We ran r²SCAN+rVV10 on B1-phase GaN with Mg occupying 12.5% and Si occupying 12.5% of cation sites (fully relaxed, single Ga36Mg6Si6N48 SQS) and found that its volume per cation site is 18.36 Å³.

We ran r²SCAN+rVV10 on Y-doped antipolar orthorhombic Pbca ZrO2 with 6.25% Y on the cation sites and 1.56% charge-compensating O vacancies on the O sites (-3% biaxial strain relative to the polar phase's (111) plane, lowest-energy orientation for this phase, one Zr30Y2O63 SQS cell) and found that its volume per cation site is 32.90 Å³ and its mean in-plane stress (positive if tensile) is -12.2 GPa.

When polar orthorhombic ZrO2 with Ge substituting for 6.25% of the cations ((111) epitaxial film, biaxial strain of -2%, alloy modelled by one Zr30Ge2O64 SQS, spatially uniform switching via a tetragonal structure) is calculated with r²SCAN+rVV10, the volume per cation site (at the transition state) is 33.40 Å³ and the calculated band gap (at the transition state) is 4.4 eV.

When h-BN-like GaN with 16.7% Lu substitution on the cation sublattice, layers constrained to be planar (epitaxial constraint: wurtzite-phase (0001), biaxial strain -2%, single quasirandom configuration, Ga40Lu8N48) is calculated with r²SCAN+rVV10, the volume per cation site is 24.56 Å³, the c/a ratio is 1.731 and the mean in-plane stress (positive if tensile) is -19.0 GPa.

When polar orthorhombic (Pca21) Hf0.5Zr0.5O2 with Ge on 6.25% of the cation sites ((111) film at 0% biaxial strain, one quasi-random Hf15Zr15Ge2O64 cell, uniform polarization reversal through the tetragonal structure) is calculated with r²SCAN+rVV10, the volume per cation site (at the transition state) is 33.58 Å³ and the calculated band gap (at the transition state) is 4.6 eV.

We ran r²SCAN+rVV10 on polar o-Hf0.5Zr0.5O2 with 6.25% of the cations replaced by Sc and 1.56% of the O sites left vacant as compensation ((111) epitaxial film, biaxial strain of +2%, alloy modelled by one Hf15Zr15Sc2O63 SQS, spatially uniform switching via a tetragonal structure) and found that its volume per cation site (at the transition state) is 33.96 Å³ and its calculated band gap (at the transition state) is 4.2 eV.

We ran r²SCAN+rVV10 on Pca2_1 HfO2:(La,Sc) with 6.25% La and 6.25% Sc on the cation sublattice and 3.12% charge-compensating V_O on the O sublattice (0 GPa, one Hf28La2Sc2O62 quasirandom supercell, spatially uniform +P to −P switching, tetragonal pathway) (remark: the tetragonal structure is no minimum here, so the path may pass by others) and found that its volume per cation site (at the transition state) is 33.68 Å³ and its calculated band gap (at the transition state) is 4.1 eV.

When polar orthorhombic (Pca21) Hf0.5Zr0.5O2 with Ge on 3.12% of the cation sites and uncompensated vacancies on 1.56% of the O sites (stress-free, one quasi-random Zr16Hf15GeO63 cell, uniform polarization reversal with the polar and spacer layers swapping roles) is calculated with r²SCAN+rVV10 (remark: another path to the same state is lower), the volume per cation site (at the transition state) is 35.91 Å³ and the calculated band gap (at the transition state) is 3.1 eV.

We ran r²SCAN+rVV10 on N-doped tetragonal (P42/nmc) ZrO2 with N on 3.12% of anion sites and charge-compensating O vacancies on 1.56% of O sites (clamping: polar-phase (001) plane at +2% biaxial strain, orientation: lowest in energy for this phase, cell: Zr32O61N2) (remark: the tetragonal cell is distorted, and is tetragonal only on average) and found that its volume per cation site is 35.29 Å³ and its mean in-plane stress (positive if tensile) is 0.5 GPa.

When rs-Al0.67Sc0.33N with 2.08 cation% La (fully relaxed, single Al31Sc16LaN48 SQS) is calculated with r²SCAN+rVV10, the volume per cation site is 19.22 Å³.

When polar orthorhombic (Pca21) HfO2 with Ca on 3.12% of the cation sites and compensating vacancies on 1.56% of the O sites ((001) film at -1% biaxial strain, one quasi-random Hf31CaO63 cell) is calculated with r²SCAN+rVV10, the volume per cation site is 32.83 Å³, the mean polar displacement of the anions from their fluorite sites is 0.284 Å and the mean in-plane stress (positive if tensile) is -4.9 GPa.

We ran r²SCAN+rVV10 on wurtzite-type GaN with magnesium substituted on 25% and tantalum on 12.5% of the cation sites (stress-free, single Ga30Mg12Ta6N48 special quasirandom structure, lowest-barrier path found without constraints for polarization reversal in 48 formula units) and found that its volume per cation site (at the transition state) is 24.48 Å³, its c/a ratio (at the transition state) is 1.615 and its calculated band gap (at the transition state) is 2.0 eV.

When zinc blende AlN co-doped with 25% Ca and 25% Ti on the cation sites (fully relaxed, single Al24Ca12Ti12N48 SQS) is calculated with r²SCAN+rVV10, the volume per cation site is 24.83 Å³.

We ran r²SCAN+rVV10 on polar orthorhombic (Pca21) Hf0.5Zr0.5O2 with Al on 6.25% of the cation sites and Ta on 6.25% of the cation sites (stress-free, single Hf14Zr14Al2Ta2O64 special quasirandom structure, lowest-barrier path found without constraints for polarization reversal in 32 formula units) and found that its volume per cation site (at the transition state) is 33.34 Å³ and its calculated band gap (at the transition state) is 4.4 eV.

When polar orthorhombic (Pca21) ZrO2 with Zn on 6.25% of the cation sites and compensating vacancies on 3.12% of the O sites (stress-free, one quasi-random Zr30Zn2O62 cell, uniform polarization reversal with oxygen crossing the cation planes, through Pbcm) is calculated with r²SCAN+rVV10 (remark: includes an atom's hop to another site), the volume per cation site (at the transition state) is 33.20 Å³ and the calculated band gap (at the transition state) is 3.6 eV.

We ran r²SCAN+rVV10 on polar orthorhombic (Pca21) Hf0.5Zr0.5O2 with Lu on 3.12% of the cation sites and Ta on 3.12% of the cation sites (0 GPa, one Hf15Zr15LuTaO64 quasirandom supercell, spatially uniform +P to −P switching, tetragonal pathway) and found that its volume per cation site (at the transition state) is 33.59 Å³ and its calculated band gap (at the transition state) is 4.3 eV.

When polar o-Hf0.5Zr0.5O2 with 6.25% of the cations replaced by Gd and 1.56% of the O sites left vacant as compensation ((001) epitaxial film, biaxial strain of -1%, alloy modelled by one Hf15Zr15Gd2O63 SQS, spatially uniform switching via a tetragonal structure) is calculated with r²SCAN+rVV10 (remark: 4f levels left out), the volume per cation site (at the transition state) is 33.49 Å³ and the calculated band gap (at the transition state) is 4.1 eV.

We ran r²SCAN+rVV10 on layered hexagonal (held flat) Al0.67Sc0.33N with La on 8.33% of the cation sites (clamped to the wurtzite phase's (0001) plane at +1% biaxial strain, one quasi-random Al28Sc16La4N48 cell) and found that its volume per cation site is 22.71 Å³, its c/a ratio is 1.379 and its mean in-plane stress (positive if tensile) is -17.4 GPa.

We ran r²SCAN+rVV10 on yttrium-doped tetragonal HfO2 (space group P42/nmc) with Y on 6.25% of its cation sites and compensating vacancies on 1.56% of its O sites (+3% biaxial strain relative to the polar phase's (111) plane, lowest-energy orientation for this phase, one Hf30Y2O63 SQS cell) (remark: the tetragonal cell is distorted, and is tetragonal only on average) and found that its volume per cation site is 34.11 Å³ and its mean in-plane stress (positive if tensile) is 4.4 GPa.

When polar o-HfO2 with 12.5% of the cations replaced by Tm and 3.12% of the O sites left vacant as compensation (fully relaxed, single Hf28Tm4O62 SQS) is calculated with r²SCAN+rVV10, the volume per cation site is 33.73 Å³ and the mean polar displacement of the anions from their fluorite sites is 0.242 Å.

When wurtzite AlN alloyed with Lu at 16.7% of the cation sites (ε = +3% (biaxial), (0001) film, Al40Lu8N48 SQS supercell, collective wurtzite-to-wurtzite inversion via the layered-hexagonal geometry) is calculated with r²SCAN+rVV10, the volume per cation site (at the transition state) is 20.84 Å³, the c/a ratio (at the transition state) is 1.335 and the calculated band gap (at the transition state) is 2.6 eV.

We ran r²SCAN+rVV10 on Pca2_1 Hf0.5Zr0.5O2:(Gd,Ga) with 3.12% Gd and 3.12% Ga on the cation sublattice and 1.56% charge-compensating V_O on the O sublattice (stress-free, single Hf15Zr15GdGaO63 special quasirandom structure, collective polarization reversal through the Pbcm intermediate with oxygen crossing the cation planes) (remark: 4f levels left out) and found that its volume per cation site (at the transition state) is 32.85 Å³ and its calculated band gap (at the transition state) is 3.9 eV.

When polar o-HfO2 with 18.8% of the cations replaced by Sc and 4.69% of the O sites left vacant as compensation (fully relaxed, single Hf26Sc6O61 SQS) is calculated with r²SCAN+rVV10 (remark: the polar phase is strongly distorted; a more distorted form of the stress-free polar phase is lower), the volume per cation site is 32.93 Å³ and the mean polar displacement of the anions from their fluorite sites is 0.194 Å.

We ran r²SCAN+rVV10 on wurtzite GaN with Sc on 41.7% of the cation sites ((0001) film at -1% biaxial strain, one quasi-random Ga28Sc20N48 cell) and found that its volume per cation site is 24.73 Å³, its c/a ratio is 1.590, its mean internal parameter u is 0.3844 and its mean in-plane stress (positive if tensile) is -2.6 GPa.

We ran r²SCAN+rVV10 on antipolar orthorhombic (Pbca) ZrO2 with Sn on 3.12% of the cation sites and uncompensated vacancies on 3.12% of the O sites (stress-free, one quasi-random Zr31SnO62 cell) and found that its volume per cation site is 33.67 Å³.

We ran r²SCAN+rVV10 on monoclinic (P21/c) HfO2 with La on 6.25% of the cation sites and Nb on 6.25% of the cation sites (clamped to the polar phase's (001) plane at -2% biaxial strain, in its own lowest orientation, one quasi-random Hf28La2Nb2O64 cell) and found that its volume per cation site is 33.93 Å³ and its mean in-plane stress (positive if tensile) is -9.6 GPa.

When rs-Ga0.75Sc0.25N with 4.17 cation% Gd (fully relaxed, single Ga34Sc12Gd2N48 SQS) is calculated with r²SCAN+rVV10, the volume per cation site is 20.31 Å³.

We ran r²SCAN+rVV10 on polar o-Hf0.5Zr0.5O2 with 18.8% of the cations replaced by Fe and 4.69% of the O sites left vacant as compensation (zero external stress, one special quasi-random Hf13Zr13Fe6O61 cell, domain-wall-free switching with interchange of the spacer and polar layers) (remark: includes an atom's hop to another site; an electronic state is unsure) and found that its volume per cation site (at the transition state) is 33.24 Å³ and its calculated band gap (at the transition state) is 1.4 eV.

We ran r²SCAN+rVV10 on ferroelectric orthorhombic (Pca2_1) HfO2 with 3.12% uncompensated oxygen vacancies (per O site) ((111) film at -2% biaxial strain, Hf32O62 cell, uniform polarization reversal through the tetragonal structure) and found that its volume per cation site (at the transition state) is 32.74 Å³ and its calculated band gap (at the transition state) is 1.7 eV.

We ran r²SCAN+rVV10 on wurtzite-type AlN with zinc substituted on 8.33% and silicon on 8.33% of the cation sites (stress-free, single Al40Zn4Si4N48 special quasirandom structure, lowest-barrier path found without constraints for polarization reversal in 48 formula units) and found that its volume per cation site (at the transition state) is 21.17 Å³, its c/a ratio (at the transition state) is 1.625 and its calculated band gap (at the transition state) is 3.5 eV.

When wurtzite GaN with Y on 16.7% of the cation sites ((0001) film at 0% biaxial strain, one quasi-random Ga40Y8N48 cell, uniform polarization reversal through the layered hexagonal structure) is calculated with r²SCAN+rVV10, the volume per cation site (at the transition state) is 24.01 Å³, the c/a ratio (at the transition state) is 1.565 and the calculated band gap (at the transition state) is 2.1 eV.

We ran r²SCAN+rVV10 on polar orthorhombic HfO2 with Ti substituting for 6.25% of the cations (0% biaxial strain relative to the polar phase's (111) plane, lowest-energy orientation for this phase, one Hf30Ti2O64 SQS cell) and found that its volume per cation site is 32.80 Å³ and its mean in-plane stress (positive if tensile) is -0.2 GPa.